First-principles data

[optB88-vdW//rev-vdW-DF2] loss of one H atom from adsorbed CH3C(CH2)CH3 to the Ru(10-15) surface, leaving CH3C(CH)CH3* and H* (remark: not checked against measurements): reaction energy with each species adsorbed separately = 0.02 eV
[RPBE//rev-vdW-DF2] reaction IrCp(CO)* → Ir(CO)* + (Cp)* on Ir(111) (remark: this method puts whole depositions too far uphill): reaction energy with each species adsorbed separately = 0.46 eV
[HSE06-D3(BJ)//r²SCAN+rVV10] Si0.5Ge0.5(100)-(2×1), with one H on each dimer atom, reaction Ge-H* + PCl3 → Ge-Cl* + PHCl2, 1.22 nm² cell (remark: not checked against measurements; one random arrangement of the alloy): ΔEr for forming the adsorbed products from the non-interacting reactants = -0.89 eV, overall reaction energy, separated reactants to separated products = -0.50 eV, desorption energy of the gaseous by-product = 0.38 eV
[RPBE//rev-vdW-DF2] reaction Cu(cod)* + O* → Cu(cyclo[CH2CH2CHCHCH2CHCHCH])* + OH* on Cu(111), cod: 1,5-cyclooctadiene (remark: this method puts whole depositions too far uphill): reaction energy with each species adsorbed separately = 0.42 eV